Computed values

r2SCAN gives ordered W0.875Mo0.125 in P-4m2 (-2% uniaxial strain along [110]) a mean atomic volume of 16.1 Å³ per atom.

rev-vdW-DF2 predicts that TiGeO4 in P21/c has a mean atomic volume of 10.2 Å³ per atom.

SevenNet-0 (machine-learned potential) gives WFe2Al in Fm-3m (remark: not the ground state) a mean atomic volume of 12.6 Å³ per atom.

MACE-MPA-0 (machine-learned potential) predicts that MnOTe in Imm2 (+1% biaxial strain in the (001) plane) has a mean atomic volume of 24.1 Å³ per atom.

PBE gives Rb2PtC2 in P-3m1 (on the lattice of K2PtC2) (remark: doubtful) a static relative permittivity of 10.8.

PBEsol gives Te2Nb2O9 in Fdd2 a formation energy from the elements of -1.95 eV atom⁻¹.

PBEsol predicts that InScO3 in P3m1 has a frequency of the lowest Γ-point optical mode (negative values denote imaginary frequencies) of 134.4 cm-1 and an average high-frequency dielectric constant of 5.181.

r2SCAN gives TaNb3As2P2 in Pmm2 (+1.2% uniaxial strain along [001]) a maximum first-shell Ta–neighbour separation r_max of 2.608 Å and a mean lateral strain ε_lat of -0.310 %.

PBEsol predicts that Cs2ZrCl3I3 in R3m has a crystallographic density Dx of 4.034 g/cm^3, a mean NN distance of 2.903 Å, an a of 7.987 Å, a length of lattice vector c of 18.86 Å and an avg. NN distance at the Zr site (3 neighbors) of 2.431 Å.

GFN1-xTB (tight binding) predicts that 6H-SiC in P63mc (+1.5% biaxial strain in the (0001) plane, other dimensions held) has a calculated min. direct gap of 2.960 eV. When unstrained SiC (cubic, F-43m) is measured, the smallest direct gap is 6.0 eV (300 K).

PBE gives SnGe in P2 a mean atomic volume of 24.5 Å³ per atom.

PBEsol gives Pb2ZrTiO6 in P4/mmm (remark: doubtful) a hole effective mass (harmonic mean over directions) of 0.457 m_e.